Pb2CdS3 (lead cadmium sulfide) in Immm, ε_biax = +3% in the (001) plane by DFT-r2SCAN -> energy difference ΔE with respect to the unstrained lattice 14.55 meV/atom, mean in-plane stress σ∥ (positive = tensile) 3.070 GPa
Ga3NAs2 in Pmm2 by DFT-PBEsol -> atomic volume 18 Å^3/atom
Nb-Au compound NbAu2 in P6/mmm, under 4 GPa pressure by DFT (LDA) -> lowest zone-center optical phonon frequency (negative if imaginary) 37.33 1/cm
In4NP2As in R3m, under 6 GPa pressure by DFT-PBEsol -> N(E) within ~0.2 eV of EF 0.082 states/eV per atom
LaRh2Li4 in I4/mmm by DFT-HSE06 -> lowest zone-center optical phonon frequency (negative if imaginary) -50.77 1/cm
fergusonite lutetium niobate, +1.6% uniaxial deformation along [100] by DFT-PBEsol -> atomic volume 12 Å^3/atom
BaCu2S2 in I41/amd, -3% biaxial strain in the (001) plane by DFT-PBEsol -> energy difference ΔE with respect to the unstrained lattice 10.49 meV/atom, mean in-plane stress σ∥ (positive = tensile) -2.510 GPa
Ni-Cu compound NiCu8 in I4/mmm by PET-OMat-S (machine-learned potential) -> G_Hill 54.37 GPa, VRH Young's modulus 145.6 GPa, C11 243.9 GPa, C12 77.05 GPa, C13 131.5 GPa, C33 188.8 GPa